SCAN predicts that K1 La1 O4 Rb1 Y1 (P2/m, monoclinic) (remark: doubtful: it includes the strain energy of another functional's geometry) has an enthalpy of mixing ΔH_mix from the P2/m end members K₂LaYO₄ and Rb₂LaYO₄ of 0.331 meV per atom.